Calculated properties

DFT (PBEsol) predicts that a (100)-oriented Al1 Na1 Si1 surface (P4/nmm, No. 129) (4.1 Å slab) has an ionisation energy of 3.2 eV.
PBE0@PBE gives orthorhombic BaBr2 a calculated energy gap of 6.2 eV.